Calculated properties

| compound | symmetry | case | functional | remark | result |
|---|---|---|---|---|---|
| monoclinic HfO2 | #14 | nickel dopant on a hafnium site (Ni(Hf)), charge -1, spin 1/2, about C1 symmetry, nucleus: O with 1 Ni at 1.86 Å and 2 Hf at 2.06 to 2.11 Å, 1.86 Å from the atom with the most spin | DD-PBE0 on HSE06 geometries | the ground state is unsure | ¹⁷O Fermi contact term -2.92 MHz; b(¹⁷O) in A∥ = a + 2b 6.08 MHz; ¹⁷O quadrupolar coupling constant C_Q -6.24 MHz; Voronoi spin population of the atom -0.045 electrons |
| alpha-quartz SiO2 | P3221 | As on Si's site next to P on Si's site, charge +1, spin 1/2, about C1 symmetry, nucleus: O with 1 Si at 1.65 Å and 1 As at 1.72 Å, 1.72 Å from the atom with the most spin | HSE | this charge is never the stable one | ¹⁷O Fermi contact term -48.5 MHz; b(¹⁷O) in A∥ = a + 2b -9.12 MHz; ¹⁷O quadrupolar coupling constant C_Q -8.28 MHz; η_Q 0.22; Voronoi spin population of the atom 0.048 electrons; integrated s spin density inside the atomic PAW sphere 0.006 electrons |